Simulation summary

formula & symmetry & case & functional & remark & ¹⁷⁷Hf HFC principal value A$_{ii}$ (lowest in magnitude) [MHz] & intermediate-magnitude principal value of the ¹⁷⁷Hf hyperfine tensor [MHz] & ¹⁷⁷Hf A-tensor eigenvalue of largest magnitude [MHz] \\
\hline
monoclinic HfO$_2$ & P2$_1$/c & Zr-Ta pair (ZrHf–TaHf), charge 0, spin 1/2, about C1 symmetry, nucleus: Hf with 7 O at 2.04 to 2.25 Å, 3.42 Å from the atom with the most spin & HSE06 & hardly checked against measurements for such a metal; the isotropic part lacks core polarization & 22.8 & 24.0 & 24.6 \\
ordered Hf$_{0.5}$Zr$_{0.5}$O$_2$ & Pc & O-W pair (O$_{i}$–W$_{Hf}$), polar orthorhombic phase, Hf and Zr in alternate (001) planes, charge -1, spin 1/2, about C1 symmetry, nucleus: Hf with 7 O at 2.07 to 2.26 Å, 3.6 Å from the atom with the most spin & HSE06 & hardly checked against measurements for such a metal; the isotropic part lacks core polarization & 8.95 & 9.13 & 10.8 \\
zircon-type HfSiO$_4$ & - & Zn substituting for Hf (ZnHf), charge -1, spin 1/2, about Cs symmetry, nucleus: Hf with 8 O at 2.08 to 2.30 Å, 2.16 Å from the atom with the most spin & HSE06 & this charge is never the stable one; the isotropic part lacks core polarization & -14.5 & -14.8 & -15.8 \\